Relaxed structures from a DFT study of a Ga dangling bond (backed by three N) near the interface of SiO2 on the polar faces of GaN

They can include metastable forms and reference structures, such as a clean host or a free molecule. Learned potentials proposed many of the starting structures, and made any amorphous part.

A reaction's end (FGa79H7N75O73Si33), relaxed in r2SCAN:
268
Lattice="11.4786 0 0 -0.4415 11.4701 0 0.483 -0.349 25.1699" pbc="T T T"
N 2.318 8.868 0.428
N 8.475 7.222 0.508
N 4.615 11.135 0.597
N 9.4 4.201 0.694
N 6.268 4.901 0.738
N 3.242 5.753 0.712
N 0.134 6.498 0.714
N 5.429 8.034 0.68
N 1.907 0.481 0.847
N 1.03 3.489 0.845
N 10.727 9.583 0.819
N 7.741 10.376 0.837
N 10.335 1.206 0.899
N 7.217 1.944 0.889
N 4.133 2.744 0.961
Ga 10.271 7.756 1.249
Ga 4.091 9.37 1.208
Ga 3.74 0.903 1.342
Ga 8.034 5.451 1.262
Ga 1.898 7.082 1.256
Ga 7.218 8.57 1.321
Ga 1.046 10.108 1.313
Ga 6.779 0.133 1.381
Ga 8.998 2.449 1.429
Ga 2.784 4.016 1.432
Ga 11.14 4.757 1.359
Ga 5.019 6.223 1.364
Ga 0.583 1.724 1.496
Ga 5.904 3.206 1.52
Ga 9.474 10.908 1.489
N 1.923 7.068 3.239
N 10.273 7.799 3.238
N 4.117 9.338 3.21
N 6.781 0.141 3.342
N 3.706 0.91 3.324
N 11.169 4.742 3.317
N 8.085 5.514 3.251
N 5.014 6.277 3.306
N 7.216 8.558 3.274
N 1.044 10.09 3.274
N 0.607 1.699 3.415
N 8.978 2.456 3.38
N 5.899 3.21 3.434
N 2.793 3.998 3.366
N 9.443 10.866 3.411
Ga 3.243 5.795 3.936
Ga 0.143 6.546 3.89
Ga 8.531 7.28 3.932
Ga 5.441 8.072 3.913
Ga 2.375 8.838 3.919
Ga 10.765 9.563 3.945
Ga 1.938 0.397 3.954
Ga 10.312 1.189 4.02
Ga 7.223 1.919 4.01
Ga 4.114 2.698 3.992
Ga 1.025 3.494 3.992
Ga 9.397 4.255 3.96
Ga 6.344 5.017 3.975
Ga 7.664 10.335 3.972
Ga 4.572 11.099 3.951
N 1.928 0.399 5.906
N 7.218 1.932 5.949
N 4.12 2.71 5.943
N 1.031 3.483 5.927
N 9.396 4.253 5.912
N 6.34 5.019 5.924
N 3.265 5.789 5.885
N 0.157 6.548 5.86
N 8.535 7.291 5.897
N 5.462 8.072 5.886
N 2.385 8.849 5.88
N 10.774 9.581 5.899
N 7.674 10.341 5.929
N 4.583 11.106 5.916
N 10.319 1.18 5.962
Ga 3.686 0.907 6.537
Ga 2.796 4.015 6.528
Ga 11.171 4.761 6.505
Ga 1.935 7.063 6.486
Ga 10.299 7.813 6.529
Ga 6.793 0.145 6.569
Ga 0.623 1.683 6.557
Ga 8.984 2.458 6.56
Ga 5.904 3.231 6.551
Ga 8.09 5.524 6.594
Ga 5.026 6.295 6.555
Ga 7.224 8.566 6.57
Ga 4.147 9.328 6.564
Ga 1.048 10.098 6.564
Ga 9.449 10.847 6.564
N 11.16 4.754 8.441
N 1.961 7.071 8.418
N 6.807 0.152 8.524
N 3.686 0.914 8.486
N 0.649 1.682 8.508
N 8.983 2.447 8.497
N 5.904 3.238 8.505
N 2.785 4.036 8.476
N 5.045 6.296 8.524
N 10.293 7.817 8.48
N 7.24 8.572 8.538
N 4.168 9.328 8.539
N 1.055 10.106 8.534
N 9.475 10.844 8.516
N 8.075 5.517 8.565
Ga 4.111 2.726 9.021
Ga 0.189 6.549 8.992
Ga 10.34 1.185 9.108
Ga 1.002 3.497 9.08
Ga 9.413 4.222 9.14
Ga 3.268 5.823 9.117
Ga 2.374 8.821 9.137
Ga 4.588 11.146 9.115
Ga 1.951 0.406 9.219
Ga 7.22 1.951 9.153
Ga 6.308 4.998 9.241
Ga 8.551 7.298 9.204
Ga 5.505 8.05 9.21
Ga 10.783 9.562 9.204
Ga 7.715 10.357 9.182
N 4.049 2.762 10.931
N 0.259 6.558 10.862
N 10.373 1.199 11.01
N 0.973 3.534 11.048
N 7.184 1.957 11.106
N 9.408 4.192 11.082
N 3.292 5.817 11.069
N 2.418 8.816 11.088
N 7.772 10.378 11.12
N 4.577 11.175 11.083
N 1.99 0.405 11.235
N 8.546 7.277 11.19
N 5.522 8.067 11.241
N 10.826 9.493 11.203
N 6.255 4.966 11.261
Ga 2.753 4.045 11.415
Ga 4.171 9.373 11.488
Ga 11.148 4.872 11.582
Ga 6.839 0.158 11.729
Ga 3.776 1.039 11.745
Ga 0.605 1.699 11.734
Ga 9 2.394 11.738
Ga 5.785 3.123 11.737
Ga 10.385 7.63 11.664
Ga 9.564 10.887 11.747
Ga 8.071 5.448 11.773
Ga 1.926 7.038 11.775
Ga 7.311 8.638 11.91
Ga 1.105 10.056 11.895
Ga 4.974 6.295 11.972
O 10.683 6 13.072
O 4.86 2.054 13.191
H 2.351 3.686 13.309
H 2.693 4.379 13.346
H 1.762 6.829 13.277
O 10.652 -0.127 13.398
F 1.078 2.141 13.406
O 6.076 11.18 13.424
O 8.878 1.861 13.463
O 8.22 5.256 13.557
O 1.402 9.635 13.625
O 7.407 8.921 13.713
O 4.718 6.305 13.792
Si 9.647 5.513 14.249
Si 9.689 0.772 14.355
Si 6.943 10.295 14.462
Si 4.926 2.391 14.81
O 6.03 3.597 14.883
Si 2.294 9.442 14.935
O 10.156 4.165 14.954
O 3.127 8.047 14.951
O 3.397 10.644 14.955
O 8.206 11.169 15.011
Si 3.876 6.628 15.145
O 3.468 2.904 15.285
O 2.752 5.432 15.328
O 9.635 6.754 15.291
O 10.518 1.58 15.501
O 5.369 1.141 15.717
O 5.896 10.095 15.7
O 0.953 3.446 15.835
Si 10.859 3.098 15.95
Si 2.463 3.969 15.989
O 7.354 5.785 16.026
Si 4.603 11.033 15.973
Si 6.758 4.263 16.177
O 1.427 9.512 16.282
Si 8.51 6.883 16.434
O 4.735 6.71 16.557
O 8.145 8.455 16.64
O 7.868 3.226 16.708
O 10.413 9.874 16.88
O 5.613 4.392 17.322
O 10.301 3.274 17.485
Si 0.414 9.584 17.509
Si 8.931 9.606 17.489
O 4.109 10.809 17.493
O 2.727 4.059 17.551
O 7.977 10.891 17.713
Si 5.251 5.88 17.88
O 9.102 6.416 17.867
Si 8.777 3.133 18.058
O 0.457 8.168 18.319
O 0.866 10.79 18.518
O 6.59 6.392 18.688
O 8.515 1.755 18.846
Si 2.736 4.839 18.949
Si 4.785 -0.171 19.018
Si 7.921 0.264 19.015
O 4.069 5.77 18.977
O 9.287 9.136 19.009
O 8.319 4.309 19.092
O 1.439 5.789 19.131
Si 8.122 5.92 19.063
O 6.329 0.264 19.156
O 3.913 1.175 19.272
Si 0.962 7.273 19.573
O 2.794 3.644 20.015
O 3.939 10.06 20.006
Si 1.124 -0.176 20.058
O 2.253 7.995 20.225
O 1.595 1.351 20.336
Si 3.058 2.083 20.316
Si 9.361 10.059 20.347
O 8.059 11.014 20.358
O 10.609 11.083 20.436
O 8.593 6.567 20.46
O 11.224 7.082 20.648
Si 2.808 9.343 20.929
O 1.569 10.378 21.049
Si 9.762 7.326 21.289
O 9.469 8.912 21.467
O 3.937 2.179 21.669
O 5.358 0.042 22.322
O 3.231 8.92 22.447
Si 4.841 1.48 22.794
O 9.669 6.74 22.823
O 5.739 8.969 23.395
O 6.062 2.246 23.549
O 4.935 4.477 23.499
O 11.084 4.59 23.532
O 1.118 7.662 23.515
O 9.797 2.231 23.613
O 8.381 4.414 23.626
O 2.343 5.058 23.556
O 1.144 1.202 23.726
O 6.989 6.57 23.65
O 7.809 -0.239 23.792
O 4.294 6.92 23.794
O 8.335 8.644 23.828
Si 2.296 8.709 23.773
Ga 5.621 10.711 23.766
O 9.934 10.658 23.813
Ga 0.773 5.907 23.92
Si 8.544 7.058 23.939
O 1.662 10.213 23.87
O 3.724 1.041 23.956
Si 9.81 3.772 24.038
Ga 6.621 4.009 23.954
Ga 10.879 0.899 24.093
Si 3.794 5.393 24.084
Si 5.753 7.57 24.078
Si 8.467 10.179 24.235
Si 2.332 0.29 24.258
H 7.673 1.562 25.032
H 1.523 3.087 24.991
H 11.155 9.353 24.972
H 4.694 2.419 25.116

A reaction's end (FGa79H7N75O73Si33), relaxed in HSE06:
268
Lattice="11.4786 0 0 -0.4415 11.4701 0 0.483 -0.349 25.1699" pbc="T T T"
N 2.295 8.854 0.439
N 8.45 7.214 0.509
N 4.582 11.12 0.611
N 9.37 4.191 0.703
N 6.239 4.886 0.748
N 3.215 5.738 0.716
N 0.11 6.486 0.72
N 5.404 8.015 0.692
N 1.879 0.466 0.849
N 10.699 9.57 0.826
N 7.706 10.356 0.848
N 10.299 1.197 0.911
N 7.184 1.93 0.904
N 0.998 3.473 0.852
N 4.099 2.726 0.971
Ga 4.064 9.352 1.22
Ga 8.003 5.441 1.266
Ga 1.871 7.066 1.266
Ga 10.245 7.741 1.255
Ga 7.188 8.551 1.329
Ga 1.018 10.094 1.316
Ga 6.746 0.118 1.392
Ga 3.706 0.888 1.359
Ga 8.962 2.439 1.44
Ga 2.751 4 1.436
Ga 11.111 4.745 1.364
Ga 4.987 6.207 1.374
Ga 0.551 1.708 1.5
Ga 5.867 3.191 1.528
Ga 9.441 10.894 1.492
N 1.882 7.045 3.247
N 10.233 7.774 3.24
N 4.076 9.317 3.217
N 6.734 0.121 3.348
N 3.661 0.89 3.333
N 11.129 4.724 3.318
N 8.041 5.497 3.255
N 4.97 6.256 3.313
N 7.173 8.536 3.279
N 1.005 10.069 3.277
N 0.565 1.678 3.418
N 8.932 2.439 3.39
N 5.851 3.192 3.439
N 2.75 3.978 3.367
N 9.399 10.845 3.413
Ga 3.2 5.768 3.947
Ga 0.102 6.522 3.9
Ga 8.489 7.26 3.935
Ga 5.397 8.049 3.921
Ga 2.333 8.814 3.924
Ga 10.722 9.539 3.939
Ga 1.894 0.376 3.962
Ga 10.268 1.169 4.019
Ga 7.171 1.901 4.012
Ga 4.066 2.68 4.002
Ga 0.983 3.475 3.994
Ga 9.357 4.241 3.961
Ga 6.299 4.996 3.981
Ga 7.618 10.315 3.971
Ga 4.526 11.078 3.959
N 1.873 0.372 5.912
N 7.15 1.909 5.948
N 4.056 2.686 5.949
N 0.979 3.458 5.923
N 9.351 4.239 5.91
N 6.284 4.993 5.927
N 3.21 5.753 5.892
N 0.105 6.514 5.871
N 8.483 7.269 5.896
N 5.405 8.044 5.892
N 2.333 8.817 5.882
N 10.72 9.546 5.889
N 7.612 10.316 5.925
N 4.523 11.082 5.92
N 10.261 1.155 5.962
Ga 8.917 2.446 6.532
Ga 11.127 4.723 6.526
Ga 1.885 7.027 6.493
Ga 10.248 7.781 6.531
Ga 9.392 10.811 6.539
Ga 6.731 0.12 6.567
Ga 3.63 0.886 6.551
Ga 0.57 1.666 6.551
Ga 5.832 3.209 6.561
Ga 2.732 3.984 6.557
Ga 8.033 5.501 6.588
Ga 4.965 6.265 6.567
Ga 7.167 8.539 6.567
Ga 4.092 9.305 6.568
Ga 0.991 10.066 6.552
N 1.905 7.026 8.417
N 6.732 0.124 8.524
N 3.614 0.888 8.5
N 0.576 1.657 8.499
N 8.897 2.443 8.457
N 5.812 3.215 8.511
N 2.7 3.992 8.499
N 11.119 4.698 8.469
N 4.972 6.263 8.528
N 10.237 7.778 8.485
N 7.175 8.544 8.531
N 4.104 9.306 8.544
N 0.984 10.059 8.514
N 9.408 10.796 8.489
N 8.01 5.495 8.551
Ga 10.244 1.161 9.004
Ga 0.137 6.503 8.991
Ga 7.143 1.935 9.123
Ga 4.02 2.706 9.083
Ga 9.349 4.208 9.124
Ga 2.307 8.777 9.117
Ga 4.512 11.125 9.131
Ga 1.862 0.364 9.18
Ga 0.954 3.439 9.179
Ga 6.244 4.973 9.238
Ga 3.196 5.761 9.161
Ga 8.486 7.268 9.196
Ga 5.438 8.017 9.2
Ga 10.722 9.525 9.191
Ga 7.645 10.33 9.162
N 10.209 1.172 10.88
N 0.202 6.501 10.857
N 3.95 2.727 10.982
N 7.11 1.945 11.061
N 9.335 4.196 11.063
N 3.216 5.763 11.079
N 2.345 8.777 11.058
N 7.705 10.365 11.108
N 4.478 11.151 11.13
N 1.855 0.345 11.169
N 0.882 3.407 11.203
N 6.2 4.948 11.249
N 8.482 7.257 11.177
N 5.461 8.051 11.221
N 10.758 9.463 11.237
Ga 4.09 9.329 11.458
Ga 8.904 2.4 11.648
Ga 11.086 4.822 11.593
Ga 6.755 0.162 11.696
Ga 3.612 1.013 11.721
Ga 0.423 1.541 11.688
Ga 5.709 3.109 11.719
Ga 10.324 7.577 11.651
Ga 9.511 10.896 11.655
Ga 2.692 4.003 11.777
Ga 8.002 5.436 11.78
Ga 1.876 6.986 11.761
Ga 4.897 6.263 11.946
Ga 7.248 8.619 11.881
Ga 1.069 10.008 11.884
O 10.624 6.029 13.05
O 10.951 0.317 13.158
O 5.046 2.156 13.236
H 2.703 4.098 13.304
H 1.681 6.938 13.281
O 6.655 -0.137 13.444
O 8.967 2.016 13.422
F 2.401 1.464 13.551
O 8.191 5.299 13.575
O 1.563 9.765 13.615
O 7.405 8.966 13.671
O 4.806 6.401 13.779
Si 9.842 0.941 14.232
Si 9.612 5.581 14.25
H 2.764 2.059 14.275
Si 7.088 10.384 14.393
O 8.511 11.146 14.741
Si 5.057 2.465 14.819
Si 2.414 9.501 14.94
O 6.051 3.724 14.996
O 10.171 4.273 14.997
O 3.181 8.076 14.958
O 3.576 10.642 15.002
Si 3.969 6.679 15.127
O 3.478 2.866 15.23
O 2.865 5.476 15.321
O 9.637 6.836 15.277
O 10.619 1.692 15.438
O 1.011 3.504 15.723
O 6.138 10.276 15.716
O 5.437 1.229 15.766
Si 10.911 3.204 15.944
Si 2.517 4.034 15.932
Si 4.771 11.098 15.996
O 7.413 5.856 16.092
Si 6.825 4.342 16.267
O 1.517 9.582 16.269
O 4.825 6.754 16.546
Si 8.563 6.965 16.462
O 7.944 3.293 16.747
O 8.216 8.537 16.675
O 10.509 9.895 16.875
O 5.699 4.455 17.425
O 10.386 3.323 17.49
O 2.748 4.096 17.502
Si 0.509 9.604 17.5
Si 9.036 9.669 17.511
O 4.29 10.824 17.512
O 8.128 10.992 17.717
Si 5.313 5.961 17.899
O 9.163 6.497 17.889
Si 8.863 3.203 18.087
O 0.547 8.18 18.294
O 0.941 10.804 18.516
O 6.644 6.476 18.72
O 8.601 1.832 18.879
Si 2.793 4.871 18.911
O 4.09 5.847 18.942
Si 4.914 -0.174 19.048
Si 8.04 0.326 19.036
O 9.391 9.205 19.026
O 8.406 4.388 19.104
O 1.489 5.802 19.145
Si 8.178 5.997 19.078
O 6.452 0.28 19.199
O 4.026 1.163 19.291
Si 1.017 7.294 19.572
O 2.922 3.66 19.948
Si 1.225 -0.136 20.045
O 4.049 10.045 20.013
O 2.294 8.036 20.223
O 1.677 1.401 20.273
Si 3.151 2.104 20.288
Si 9.47 10.11 20.372
O 8.185 11.081 20.373
O 8.637 6.641 20.474
O 10.725 11.117 20.463
O 11.268 7.114 20.638
Si 2.886 9.364 20.934
O 1.697 10.452 21.034
Si 9.818 7.368 21.307
O 9.556 8.957 21.484
O 3.971 2.204 21.67
O 5.343 0.047 22.353
O 3.244 8.917 22.459
Si 4.828 1.485 22.816
O 9.678 6.766 22.831
O 5.725 8.961 23.42
O 4.93 4.493 23.499
O 11.06 4.595 23.548
O 1.133 7.644 23.515
O 6.035 2.25 23.584
O 9.781 2.238 23.618
O 8.364 4.422 23.638
O 2.333 5.045 23.56
O 1.112 1.176 23.74
O 6.978 6.571 23.654
O 7.78 -0.247 23.818
O 4.274 6.918 23.811
O 8.317 8.64 23.821
Si 2.299 8.696 23.78
Ga 5.595 10.7 23.791
O 9.899 10.656 23.841
O 3.686 1.049 23.95
Ga 0.769 5.895 23.932
Si 8.531 7.057 23.938
O 1.665 10.199 23.87
Si 9.789 3.774 24.05
Ga 6.604 4.012 23.969
Ga 10.845 0.896 24.108
Si 3.78 5.388 24.091
Si 5.737 7.559 24.093
Si 2.31 0.278 24.262
Si 8.435 10.169 24.252
H 1.49 3.068 25
H 11.125 9.342 24.981
H 7.636 1.546 25.05
H 4.662 2.393 25.127

A reaction's end (FGa79H7N75O73Si33), relaxed in HSE06:
268
Lattice="11.4786 0 0 -0.4415 11.4701 0 0.483 -0.349 25.1699" pbc="T T T"
N 2.301 8.854 0.441
N 8.454 7.211 0.509
N 4.59 11.118 0.612
N 9.376 4.19 0.702
N 6.244 4.884 0.749
N 3.222 5.737 0.716
N 0.115 6.485 0.719
N 5.408 8.014 0.692
N 10.703 9.568 0.827
N 1.883 0.463 0.854
N 10.306 1.195 0.91
N 7.19 1.929 0.904
N 1.005 3.473 0.852
N 7.713 10.357 0.85
N 4.106 2.725 0.97
Ga 4.07 9.352 1.219
Ga 8.008 5.439 1.265
Ga 1.878 7.065 1.264
Ga 10.249 7.739 1.253
Ga 7.193 8.552 1.328
Ga 1.022 10.09 1.316
Ga 6.753 0.118 1.393
Ga 3.713 0.886 1.354
Ga 8.969 2.438 1.438
Ga 2.759 3.999 1.434
Ga 11.117 4.744 1.363
Ga 4.994 6.206 1.373
Ga 0.557 1.707 1.5
Ga 5.874 3.189 1.529
Ga 9.448 10.893 1.492
N 1.891 7.043 3.245
N 10.24 7.773 3.239
N 4.085 9.316 3.216
N 6.745 0.12 3.349
N 3.672 0.888 3.331
N 11.136 4.722 3.319
N 8.05 5.495 3.255
N 4.979 6.256 3.314
N 7.182 8.537 3.28
N 1.012 10.065 3.276
N 0.573 1.677 3.418
N 8.941 2.438 3.388
N 5.862 3.19 3.441
N 2.76 3.977 3.366
N 9.406 10.845 3.412
Ga 3.209 5.768 3.945
Ga 0.11 6.522 3.895
Ga 8.496 7.259 3.935
Ga 5.406 8.05 3.922
Ga 2.343 8.812 3.92
Ga 10.728 9.539 3.938
Ga 1.903 0.373 3.954
Ga 10.276 1.168 4.016
Ga 7.183 1.898 4.015
Ga 4.076 2.678 3.998
Ga 0.992 3.474 3.991
Ga 9.364 4.238 3.961
Ga 6.308 4.995 3.979
Ga 7.628 10.315 3.975
Ga 4.537 11.076 3.956
N 1.885 0.368 5.902
N 4.071 2.685 5.948
N 0.99 3.458 5.921
N 9.357 4.233 5.912
N 6.296 4.993 5.926
N 3.223 5.752 5.893
N 0.114 6.516 5.866
N 8.491 7.267 5.897
N 5.418 8.045 5.894
N 2.348 8.815 5.877
N 10.726 9.547 5.887
N 7.625 10.318 5.931
N 4.539 11.078 5.915
N 10.272 1.153 5.957
N 7.167 1.905 5.952
Ga 3.644 0.878 6.536
Ga 0.579 1.66 6.539
Ga 8.935 2.437 6.545
Ga 2.745 3.981 6.548
Ga 11.133 4.726 6.514
Ga 1.894 7.029 6.484
Ga 10.255 7.782 6.527
Ga 1 10.059 6.541
Ga 6.741 0.118 6.577
Ga 5.852 3.206 6.554
Ga 8.044 5.499 6.59
Ga 4.981 6.267 6.562
Ga 7.179 8.541 6.571
Ga 4.104 9.306 6.571
Ga 9.404 10.816 6.55
N 1.915 7.025 8.411
N 6.742 0.124 8.536
N 3.631 0.878 8.476
N 0.595 1.651 8.48
N 8.923 2.43 8.475
N 5.839 3.211 8.505
N 2.718 3.99 8.503
N 11.121 4.705 8.456
N 4.99 6.267 8.529
N 10.243 7.777 8.48
N 7.189 8.549 8.538
N 4.118 9.309 8.549
N 0.994 10.044 8.495
N 9.424 10.807 8.502
N 8.019 5.493 8.554
Ga 4.052 2.681 9.041
Ga 0.144 6.507 8.983
Ga 10.284 1.162 9.052
Ga 7.165 1.93 9.137
Ga 0.942 3.433 9.131
Ga 9.357 4.203 9.125
Ga 3.216 5.777 9.126
Ga 2.32 8.778 9.113
Ga 1.88 0.348 9.16
Ga 6.256 4.968 9.24
Ga 8.495 7.269 9.197
Ga 5.453 8.025 9.207
Ga 10.733 9.524 9.191
Ga 7.663 10.336 9.176
Ga 4.518 11.131 9.155
N 0.21 6.51 10.85
N 10.307 1.195 10.935
N 3.985 2.71 10.945
N 1.885 0.279 11.097
N 7.138 1.945 11.08
N 9.349 4.19 11.064
N 3.236 5.758 11.077
N 2.369 8.749 11.056
N 7.73 10.376 11.121
N 0.896 3.437 11.16
N 8.487 7.255 11.178
N 5.469 8.053 11.232
N 10.765 9.453 11.224
N 4.476 11.171 11.151
N 6.207 4.938 11.254
Ga 2.693 3.981 11.45
Ga 4.101 9.346 11.469
Ga 11.089 4.834 11.578
Ga 10.328 7.582 11.649
Ga 6.763 0.159 11.708
Ga 8.951 2.385 11.67
Ga 5.729 3.091 11.737
Ga 9.547 10.909 11.681
Ga 3.567 1.044 11.814
Ga 0.565 1.52 11.799
Ga 8.015 5.43 11.775
Ga 1.878 6.988 11.755
Ga 7.264 8.63 11.889
Ga 1.08 9.99 11.851
Ga 4.929 6.268 11.953
O 10.637 6.024 13.047
F 2.11 1.802 13.082
O 10.926 0.23 13.214
O 4.928 2.156 13.225
H 1.709 6.844 13.274
O 8.972 1.978 13.436
H 2.639 3.736 13.383
H 2.696 4.504 13.351
O 6.647 -0.125 13.456
O 8.201 5.297 13.566
O 1.534 9.746 13.594
O 7.374 8.968 13.682
O 4.726 6.315 13.779
Si 9.622 5.567 14.246
Si 9.83 0.9 14.266
Si 7.056 10.384 14.414
Si 4.989 2.478 14.826
O 8.47 11.136 14.799
O 6.097 3.67 14.927
O 3.182 8.089 14.916
Si 2.388 9.502 14.921
O 10.171 4.249 14.979
O 3.532 10.657 14.979
Si 3.916 6.671 15.134
O 3.542 3.007 15.326
O 9.638 6.819 15.275
O 2.767 5.512 15.353
O 10.609 1.672 15.459
O 5.403 1.226 15.745
O 0.999 3.503 15.739
O 6.08 10.262 15.717
Si 10.907 3.189 15.948
Si 2.497 4.043 15.989
Si 4.723 11.107 15.984
O 7.39 5.853 16.058
Si 6.808 4.329 16.214
O 1.5 9.558 16.258
Si 8.546 6.951 16.447
O 4.785 6.755 16.54
O 7.932 3.306 16.74
O 8.207 8.525 16.661
O 10.499 9.89 16.872
O 5.66 4.448 17.355
O 10.37 3.327 17.488
Si 0.499 9.599 17.496
Si 9.022 9.661 17.498
O 4.236 10.838 17.502
O 2.669 4.124 17.561
O 8.109 10.979 17.702
Si 5.291 5.943 17.876
O 9.14 6.478 17.873
Si 8.846 3.205 18.078
O 0.538 8.178 18.297
O 0.936 10.797 18.514
O 6.626 6.449 18.695
O 8.584 1.826 18.858
O 4.09 5.84 18.947
Si 4.888 -0.158 19.033
Si 8.019 0.324 19.013
Si 2.775 4.888 18.962
O 9.371 9.199 19.017
O 8.391 4.377 19.111
Si 8.159 5.984 19.067
O 6.431 0.281 19.167
O 1.48 5.819 19.216
O 4.013 1.184 19.294
Si 1.001 7.318 19.593
Si 1.209 -0.13 20.039
O 2.919 3.677 19.998
O 4.033 10.066 20.011
O 2.275 8.067 20.237
O 1.655 1.411 20.259
Si 3.133 2.111 20.298
Si 9.445 10.111 20.358
O 8.164 11.086 20.354
O 8.615 6.642 20.459
O 10.709 11.108 20.453
O 11.243 7.148 20.647
Si 2.877 9.392 20.94
O 1.688 10.482 21.045
Si 9.784 7.379 21.3
O 9.507 8.965 21.48
O 3.946 2.185 21.687
O 5.357 0.045 22.35
O 3.244 8.94 22.464
Si 4.827 1.475 22.818
O 9.661 6.767 22.821
O 5.727 8.959 23.419
O 4.936 4.5 23.494
O 11.058 4.601 23.546
O 1.142 7.638 23.512
O 6.028 2.249 23.587
O 9.79 2.237 23.617
O 8.365 4.417 23.639
O 2.337 5.038 23.564
O 1.12 1.178 23.744
O 6.975 6.568 23.657
O 7.787 -0.246 23.82
O 4.271 6.921 23.811
O 8.315 8.639 23.831
Si 2.301 8.697 23.781
Ga 5.603 10.698 23.789
O 9.905 10.653 23.843
Ga 0.774 5.893 23.929
Si 8.528 7.055 23.939
O 1.648 10.193 23.881
O 3.697 1.024 23.96
Si 9.793 3.773 24.048
Ga 6.605 4.009 23.968
Ga 10.852 0.894 24.107
Si 3.784 5.388 24.09
Si 5.737 7.559 24.093
Si 2.311 0.27 24.267
Si 8.441 10.168 24.254
H 1.498 3.067 25.001
H 11.131 9.341 24.982
H 7.642 1.544 25.05
H 4.676 2.394 25.127
